Simulation summary

Task: estimate the TM result for ZnY3N [Pm-3m].
Answer: volume per atom 21.4 A^3/atom